| Formula | Theory | Remark | Result |
|---|---|---|---|
| VRh on β-Ga2O3(001) | r²SCAN with HSE06 band edges | this method failed its lab check | Schottky barrier height for electrons -0.10 eV; Schottky barrier height for holes 4.29 eV |
| P-6m2 WN(0001) on P-3m1 Mg3Nb6O11(11-20) | r²SCAN+rVV10 with HSE06 band edges | this method failed a lab check: a barrier's change between two metals on one substrate | Schottky barrier height for electrons 0.58 eV; Schottky barrier height for holes 0.60 eV |
| amorphous magnesium titanate gate dielectric on gallium nitride | r²SCAN with hybrid band edges | a learned potential made the glass; this method failed a lab check: barrier for electrons | conduction-band offset ΔEc (MgTiO3 relative to GaN) 0.886 eV |
| NbRh on CdZnTe2(001) | r²SCAN with HSE06 band edges | this method failed its lab check | Schottky barrier height for electrons 0.86 eV; Schottky barrier height for holes 0.61 eV |
| I4/mcm Fe2B(001) on P-421m AgYTe2(001) | r²SCAN+rVV10 with HSE06 band edges | this method failed a lab check: a barrier's change between two metals on one substrate | Schottky barrier height for electrons 0.31 eV; Schottky barrier height for holes 1.12 eV |
| palladium monosilicide (011) on beryllium silicon nitride (100) | r²SCAN+rVV10 with HSE06 band edges | this method failed a lab check: a barrier's change between two metals on one substrate | Schottky barrier height for electrons 3.49 eV; Schottky barrier height for holes 3.01 eV |
| zirconium dodecaboride (100) on 4H silicon carbide (11-20) | r²SCAN+rVV10 with HSE06 band edges | this method failed a lab check: a barrier's change between two metals on one substrate | Schottky barrier height for electrons 1.60 eV; Schottky barrier height for holes 1.55 eV |
| film of silver(001) on magnesium tungstate (010) | r²SCAN+rVV10 with HSE06 band edges | - | Schottky barrier height for electrons 0.69 eV |
| film of lutetium on β-Ga2O3(100) | r²SCAN with HSE06 band edges | this method failed its lab check | Schottky barrier height for electrons -0.11 eV; Schottky barrier height for holes 4.29 eV |
| IrSi on Si(111), with segregated Ge | r²SCAN with HSE06 band edges | this method failed its lab check | Schottky barrier height for electrons 0.74 eV; Schottky barrier height for holes 0.38 eV |
| tantalum diantimonide (20-1) on iron diphosphide (010) | r²SCAN+rVV10 with HSE06 band edges | this method failed a lab check: a barrier's change between two metals on one substrate | Schottky barrier height for electrons 0.31 eV; Schottky barrier height for holes 1.31 eV |
| Au(111) on Mg2SiO4(100) (olivine structure) | r²SCAN+rVV10 with HSE06 band edges | - | Schottky barrier height for electrons 4.42 eV |